r2SCAN predicts that CdPdTeO6 [P-31c] has an in-plane electron effective mass m*ab of 1.5 mₑ and a conduction-band effective mass along c of 2.4 mₑ. r2SCAN+rVV10 predicts that AgCd2InSe4 [I-42m] has an in-plane electron effective mass m*ab of 0.092 mₑ and a conduction-band effective mass along c of 0.085 mₑ. r2SCAN predicts that MgInCrS4 [Imma] has an a-axis electron effective mass of 0.59 mₑ, a b-axis electron effective mass of 0.76 mₑ and a conduction-band effective mass along c of 2.9 mₑ. r2SCAN gives ZnInON [Pca2_1] a conduction-band effective mass along c of 0.084 mₑ, an a-axis electron effective mass of 0.092 mₑ and a b-axis electron effective mass of 0.11 mₑ. r2SCAN predicts that Tl2Zn3RuF12 [R-3m] has a conduction-band effective mass along c of 15 mₑ. r2SCAN+U gives Ba3Mn2V4O14F2 [C2/m] a b-axis electron effective mass of 3.0 mₑ, an electron mass 11° off the [10−1] direction of 12 mₑ and an electron mass 12° off the [101] direction of 22 mₑ. r2SCAN+U predicts that CeClF2 [Cmcm] has a b-axis electron effective mass of 10 mₑ and an a-axis electron effective mass of 25 mₑ. r2SCAN gives BaAg(CO3)2 [C2/c] an a-axis electron effective mass of 1.7 mₑ, an out-of-plane (⊥ ab) electron effective mass m* of 9.8 mₑ and a b-axis electron effective mass of 26 mₑ. r2SCAN gives Al2S3 [Cc] an electron mass 2° off the ab-plane normal of 0.32 mₑ, a b-axis electron effective mass of 0.80 mₑ and an electron mass 2° off the a-axis of 1.7 mₑ. r2SCAN+rVV10 predicts that C4H10N2O2 [Pnma] has an a-axis electron effective mass of 1.9 mₑ, a b-axis electron effective mass of 3.0 mₑ and a conduction-band effective mass along c of 3.2 mₑ. r2SCAN+rVV10 predicts that C12H9Cl4N2O2 [P-1] has an electron mass 9° off the a-axis of 4.7 mₑ and an electron mass 14° off the [110] direction of 15 mₑ. r2SCAN+rVV10 gives Bi2MgTe4 [R-3m] an in-plane electron effective mass m*ab of 0.21 mₑ and a conduction-band effective mass along c of 0.34 mₑ. r2SCAN gives Cs2Li3GaO4 [Ibam] a conduction-band effective mass along c of 0.39 mₑ, an a-axis electron effective mass of 0.49 mₑ and a b-axis electron effective mass of 0.57 mₑ. r2SCAN predicts that kröhnkite (Na2Cu(SO4)2·2H2O) has a b-axis electron effective mass of 26 mₑ and an electron effective mass at 4° from the c axis of 29 mₑ. r2SCAN gives ThAl4C4 [I4/m] an in-plane electron effective mass m*ab of 0.63 mₑ and a conduction-band effective mass along c of 0.37 mₑ. r2SCAN+rVV10 gives CsKTiSeS2 [C2/m] a b-axis electron effective mass of 1.6 mₑ and an electron mass 9° off the ab-plane normal of 32 mₑ. r2SCAN+rVV10 predicts that C12H6Li2O4 [P2_1/c] has a b-axis electron effective mass of 2.0 mₑ, an electron mass 10° off the a-axis of 2.6 mₑ and an electron mass 10° off the ab-plane normal of 9.2 mₑ. r2SCAN predicts that CsCoRhS3 [P2_1/m] has an electron effective mass at 3° from the c axis of 2.2 mₑ, a b-axis electron effective mass of 6.2 mₑ and an effective mass of conduction electrons along a direction inclined 3° to the reciprocal lattice vector a* of 18 mₑ. r2SCAN+rVV10 gives C15H12ClN3O [P-1] a conduction-band effective mass at 5° to the b direction of 4.6 mₑ, an electron mass 14° off the [101] direction of 16 mₑ and an electron mass 21° off the [10−1] direction of 40 mₑ. r2SCAN+rVV10 gives BaTeSe [Cc] a b-axis electron effective mass of 0.093 mₑ, an electron mass 3° off the a-axis of 0.33 mₑ and an electron mass 3° off the ab-plane normal of 3.9 mₑ. r2SCAN gives NaYSi2O6 [P2_1/c] a conduction-band effective mass along c of 0.50 mₑ, a b-axis electron effective mass of 0.52 mₑ and a me* (⊥ bc) of 0.52 mₑ. r2SCAN gives SrZrN2 [I4_1/amd] an in-plane electron effective mass m*ab of 0.10 mₑ and a conduction-band effective mass along c of 1.6 mₑ. r2SCAN gives Tl2Zn(SO4)2·6H2O [P21/c] an electron mass 12° off the a-axis of 0.69 mₑ, an electron mass 12° off the ab-plane normal of 0.89 mₑ and a b-axis electron effective mass of 2.0 mₑ. r2SCAN+rVV10 gives ErI2Br [C2/m] an electron mass 10° off the a-axis of 0.78 mₑ, a b-axis electron effective mass of 1.1 mₑ and an electron mass 10° off the ab-plane normal of 1.7 mₑ. r2SCAN+rVV10 gives KErSnCl6 [P312] an in-plane electron effective mass m*ab of 2.4 mₑ and a conduction-band effective mass along c of 3.5 mₑ. r2SCAN predicts that Ba2GeO4 [Pnma] has an a-axis electron effective mass of 0.52 mₑ, a b-axis electron effective mass of 0.54 mₑ and a conduction-band effective mass along c of 0.59 mₑ. r2SCAN+rVV10 gives Cs4LaPm3Se8 [R-3m] an in-plane electron effective mass m*ab of 0.51 mₑ and a conduction-band effective mass along c of 0.64 mₑ. r2SCAN gives CuIn2S4 [Imma] a b-axis electron effective mass of 0.77 mₑ, an a-axis electron effective mass of 1.4 mₑ and a conduction-band effective mass along c of 5.7 mₑ. r2SCAN+rVV10 predicts that C16H8F4N2 [C2/c] has an electron effective mass at 3° from the c axis of 3.4 mₑ, a b-axis electron effective mass of 4.7 mₑ and an effective mass of conduction electrons along a direction inclined 3° to the reciprocal lattice vector a* of 18 mₑ. r2SCAN+U+rVV10 predicts that Rb2KWCl8 [P-1] has an electron mass 12° off the [110] direction of 2.9 mₑ, an effective mass of conduction electrons along a direction inclined 24° to the reciprocal lattice vector a* of 3.9 mₑ and an out-of-plane (⊥ ab) electron effective mass m* of 41 mₑ. r2SCAN predicts that Ba4CdRu3O12 [C2/m] has a b-axis electron effective mass of 12 mₑ, an electron mass 2° off the a-axis of 13 mₑ and an electron mass 2° off the ab-plane normal of 35 mₑ. r2SCAN+rVV10 gives C15H11BrO [P-1] a conduction-band effective mass at 11° to the b direction of 2.2 mₑ, an electron mass 29° off the [101] direction of 11 mₑ and an electron mass 18° off the [11−1] direction of 21 mₑ.